FeF2 (Pa-3), V_F[0] defect, 24 atoms per supercell by DFT (PBEsol) => mean outward displacement of first-shell atoms from the defect site -0.046 Å, largest displacement of a host atom 0.555 Å